{"formula": "Co1 Cu1 Ti2", "sg": "I4/mmm, tetragonal", "xc": "r²SCAN", "remark": "doubtful", "formation energy [eV/atom]": -0.1}
{"formula": "Al1 B2", "sg": "P6/mmm, hexagonal", "case": "uniaxial strain ∥ [1-100]: +1%", "xc": "GGA-PBEsol", "density of states within about 0.2 eV of the Fermi level [states/eV per atom]": 0.124, "energy relative to the unstrained cell [meV/atom]": 1.529, "uniaxial stress, positive in tension [GPa]": 5.534}
{"formula": "C6Br4O6Ru2", "sg": "C2/m", "case": "at 2 GPa", "xc": "evGW0@r2SCAN", "calculated band gap [eV]": 4.9}
{"formula": "H6 Pd1 Sr1", "sg": "R-3m, rhombohedral", "xc": "rMS-RPBEl", "volume [Å³/atom]": 11}
{"formula": "Ti5Rh4Pt", "sg": "P4/mmm", "xc": "r2SCAN+rVV10", "formation energy [eV/atom]": -0.8}
{"formula": "ε-Ti2N", "sg": "P4_2/mnm, tetragonal", "case": "biaxial ε∥ = +1.2%, (110) plane", "xc": "GGA-PBEsol", "density of states within about 0.2 eV of the Fermi level [states/eV per atom]": 0.490, "energy relative to the unstrained cell [meV/atom]": 5.082, "mean in-plane stress, positive in tension [GPa]": 5.661}
{"formula": "cubic perovskite SrTaO3", "sg": "Pm-3m", "case": "+4.5% biaxial strain in the (110) plane", "xc": "GGA-PBEsol", "calculated band gap [eV]": 0.0}
{"formula": "monoclinic HfO2", "sg": "P2_1/c, monoclinic", "case": "-2.25% biaxial strain in (001), no Poisson relaxation", "experiment": "HfO2 (monoclinic, P21/c): refractive index = 1.88 (film, at 630 nm, sputtered 120 min, 410 nm thick, spectrophotometry); unstrained HfO2 (phase not stated): electronic permittivity = 4 (refractive index squared)", "xc": "GGA-PBEsol", "lowest optical phonon at the zone centre (negative if imaginary) [cm⁻¹]": 121.8, "mean electronic relative permittivity": 4.925, "long-wavelength refractive index (mean over directions)": 2.219}